crystal; space group; case; functional; remark; mean ε_trans [%]
4H-Ge; P63/mmc; -1.6% uniaxial strain along [11-20]; HSE06; -; 0.277
Li4OBr2; I4/mmm, no. 139; +0.75% uniaxial strain along [110]; HSE06; -; -0.238
chalcopyrite copper indium selenide; I-42d, no. 122; -1.6% uniaxial strain along [110]; r²SCAN; -; 0.517
Al4SiC4; P63mc, no. 186; +1% uniaxial strain along [1-100]; HSE06; -; -0.199
Cd2SeTe; R3m, no. 160; +2% uniaxial strain along [0001]; r²SCAN; -; -0.589
2H-ScCuO2; -; -3% uniaxial strain along [1-100]; r²SCAN; -; 0.689
anhydrous magnesium sulfate; I-4, no. 82; -1% uniaxial strain along [001]; HSE06; -; 0.385
4H-Ag; P63/mmc; +2.4% uniaxial strain along [11-20]; r²SCAN; -; -0.813
15R-ZnS; R3m; -3% uniaxial strain along [1-100]; r²SCAN; -; 0.889
Pb2CdSnTe4; R3m, no. 160; +2% uniaxial strain along [0001]; r²SCAN; -; -0.471
Ga2AlN3; P3m1, no. 156; -1.5% uniaxial strain along [0001]; r²SCAN; -; 0.262
CsK2ScP2O8; P-3m1, no. 164; +1.2% uniaxial strain along [11-20]; r²SCAN; -; -0.399
FeCu4S4; I-42m, no. 121; +2% uniaxial strain along [001]; r²SCAN; -; -0.731
TiMoS3Se; P3m1, no. 156; +2.25% uniaxial strain along [11-20]; r2SCAN+D3(BJ); -; -0.518
SnPt2S4Se2; P3m1, no. 156; -3% uniaxial strain along [1-100]; r2SCAN+D3(BJ); -; 1.282
RuAlCl6; R-3m, no. 166; -2% uniaxial strain along [0001]; r2SCAN+rVV10; not the ground state; 0.508
AuCu2SbS4; I-42m; +1% uniaxial strain along [001]; r²SCAN; -; -0.411
CaSiTeO6; P-6c2, no. 188; +4.5% uniaxial strain along [0001]; r²SCAN; -; -0.444
In3AlO6; P-6m2, no. 187; +0.8% uniaxial strain along [11-20]; HSE06; -; -0.299
TaNi5; P-62m, no. 189; -3% uniaxial strain along [0001]; r²SCAN; -; 0.957
YScIn2N4; R-3m, no. 166; -0.8% uniaxial strain along [0001]; PBEsol; -; 0.173
HgGa4Sb4Te; R3m, no. 160; +2% uniaxial strain along [11-20]; r²SCAN; -; -0.470
Ti6Ga2C; P4/mmm, no. 123; +1% uniaxial strain along [001]; r²SCAN; -; -0.268
Fe2CuAl3; P4/mmm; +0.75% uniaxial strain along [110]; PBEsol; -; -0.173